DFT results

With r²SCAN+rVV10, we obtain for a Sc substitutional on Ti (next to 2 Ir and 6 Ru) in Ir1 Ru5 Ti6 (Immm) (site fraction 1/12) a DOS near EF (about ±0.4 eV) of 0.312 states/eV per atom.

With LDA, we obtain for Y3Al2S6 (C2/m) a DOS near EF (about ±0.4 eV) of 0.498 states/eV per atom.

With PBEsol, we obtain for V substituting for Mo in TiMo2AlC2 (P63/mmc) (25% V) a DOS near EF (about ±0.4 eV) of 0.443 states/eV per atom.

With HSE06, we obtain for Ba1 Co4 P4 Y1 (P4/mmm) (remark: doubtful: the cells may be in different spin or electronic states, so their differences needn't come from the stated change) a DOS near EF (about ±0.4 eV) of 0.395 states/eV per atom.

Calculations on a Hg substitutional on Au (next to 2 Au and 4 Pt) in Au5 Ba2 Pt5 (Pmmm) (Hg doping level: 20%) with AM05 yield a DOS near EF (about ±0.4 eV) of 0.438 states/eV per atom.

With PBEsol, we obtain for Ga substituting for Ge in ZrRh3Ge2 (P63/mmc) (1 in 12) a DOS near EF (about ±0.4 eV) of 0.355 states/eV per atom.

Calculations on a Sb substitutional on Si in Al1 Ca1 Si1 (I4_1md) (site fraction 1/10) with HSE06 yield a DOS near EF (about ±0.4 eV) of 0.249 states/eV per atom.

With BEEF-vdW, we obtain for Al3 Ca2 Mg1 Pt4 (P-4m2) a DOS near EF (about ±0.4 eV) of 0.434 states/eV per atom.

With HSE06, we obtain for Sn substituting for Sb in FrPbSb (C2/m) (1 in 12) a DOS near EF (about ±0.4 eV) of 0.169 states/eV per atom.

With HSE06, we obtain for Ag2 Au1 Ca4 In1 (R-3m) a DOS near EF (about ±0.4 eV) of 0.450 states/eV per atom.

Calculations on Bi2 La6 Zn1 (P-62m) with r²SCAN+D4+SOC yield a DOS near EF (about ±0.4 eV) of 1.268 states/eV per atom.

Calculations on an O substitutional on N in Ba1 Co2 N2 (I4/mcm) (site fraction 1/12) with WC yield a DOS near EF (about ±0.4 eV) of 0.356 states/eV per atom.

Calculations on NbTeS (Cm) with HSE06+D3(BJ) yield a DOS near EF (about ±0.4 eV) of 0.697 states/eV per atom.

With r2SCAN, we obtain for a neutral Ir antisite on the Sc site in In1 Ir1 O8 Sc2 (Cmmm) (supercell size: 24 atoms) a DOS near EF (about ±0.4 eV) of 0.476 states/eV per atom.

With WC, we obtain for a Ga substitutional on Al in Al1 As1 Ba2 Pd6 (R-3m) (site fraction 1/4) a DOS near EF (about ±0.4 eV) of 0.374 states/eV per atom.

Calculations on B substituting for C (site 2 of 3) in Mo4C3Si (Pmm2) (8.33% B) with vdW-DF yield a DOS near EF (about ±0.4 eV) of 0.414 states/eV per atom.

Calculations on Cu3 Mo2 Pt6 W1 (Cmmm) with HSE06 yield a DOS near EF (about ±0.4 eV) of 0.396 states/eV per atom.

With optB88-vdW, we obtain for Mn2 Pb1 Sc2 Si1 (Imma) a DOS near EF (about ±0.4 eV) of 0.995 states/eV per atom, a spin polarization ratio near the Fermi energy of -11.83 % and a maximum atom-resolved spin moment of 2.733 μ_B.

Calculations on Al3 Pd1 Sc3 Si2 (P31m) with r2SCAN yield a DOS near EF (about ±0.4 eV) of 0.401 states/eV per atom.

Calculations on CeY3Ag8In4 (Pm-3m) with PBEsol yield a DOS near EF (about ±0.4 eV) of 0.944 states/eV per atom, a spin polarization ratio near the Fermi energy of 36.07 %, a maximum atom-resolved spin moment of 0.570 μ_B and an excess enthalpy over a mechanical mixture of Fm-3m CeAg2In and Fm-3m YAg2In of 6.243 meV atom⁻¹.

Calculations on Fe6CoSi (P4/mmm) with r2SCAN yield a DOS near EF (about ±0.4 eV) of 0.546 states/eV per atom, a spin polarization ratio near the Fermi energy of -37.70 % and a maximum atom-resolved spin moment of 2.668 μ_B.

With r2SCAN, we obtain for a Mo substitutional on Nb in F6 Nb1 V1 (Fm-3m) (site fraction 1/4) (remark: not the ground state) a DOS near EF (about ±0.4 eV) of 0.432 states/eV per atom, a spin polarization ratio near the Fermi energy of 99.99 %, a total spin magnetic moment of the cell of 17 μ_B and a maximum atom-resolved spin moment of 2.149 μ_B.

Calculations on C2 Nb1 Ta1 (R3m) with r²SCAN+SOC yield a DOS near EF (about ±0.4 eV) of 0.333 states/eV per atom.

Calculations on Nb5 Ni9 Ti1 (Cm) with PBEsol yield a DOS near EF (about ±0.4 eV) of 0.981 states/eV per atom and an excess enthalpy over a mechanical mixture of C2/m Ti2Ni3 and C2/m Nb2Ni3 of 0.569 meV atom⁻¹.